Simulation summary

Si [No. 227], Au interstitial at the 90° Shockley partial dislocation, Burgers vector 1/6⟨112⟩, line along ⟨110⟩, glide plane (111), core structure: glide set, with the single-period reconstruction, one defect per 15.4 Å of line | r2SCAN (remark: not checked against measurements) | transition level above the bulk valence band (+1/-1, at the core): 0.39 eV | transition level above the bulk valence band (+1/0, in the bulk): 0.68 eV | transition level above the bulk valence band (0/-1, in the bulk): 0.70 eV
C [No. 227], substitutional W on the C site at the Lomer dislocation core, Burgers vector 1/2⟨110⟩, line along ⟨110⟩, glide plane (001), core structure: 5/7 ring, one defect per 10.1 Å of line | r2SCAN (remark: not checked against measurements; the crystal between the cell's cores is strongly sheared) | transition level above the bulk valence band (+1/0, at the core): 0.94 eV | transition level above the bulk valence band (0/-1, at the core): 2.29 eV | transition level above the bulk valence band (-1/-2, at the core): 3.13 eV | transition level above the bulk valence band (+1/0, in the bulk): 0.77 eV | transition level above the bulk valence band (0/-1, in the bulk): 3.72 eV
SiC [No. 186], silicon interstitial at an a-type edge dislocation threading along [0001], 4H polytype, b = 1/3⟨11-20⟩, line direction [0001], slip plane (1$\bar{1}$00), lowest-energy core found, defect spacing 10.1 Å along the line | r2SCAN (remark: not checked against measurements) | transition level above the bulk valence band (+1/0, at the core): 1.03 eV | transition level above the bulk valence band (+3/+2, in the bulk): 0.54 eV | transition level above the bulk valence band (+2/0, in the bulk): 1.80 eV
gallium phosphide GaP [No. 216], Ni-on-Ga substitution at the P-core perfect 60° dislocation, Burgers vector 1/2⟨110⟩, line along ⟨110⟩, glide plane (111), core structure: glide set, with a 5/7 ring and a single period, one defect per 15.4 Å of line | HSE06 on r²SCAN geometries (remark: not checked against measurements; includes the potential of a charged line, which depends on the cell) | transition level above the bulk valence band (+1/-1, at the core): 1.20 eV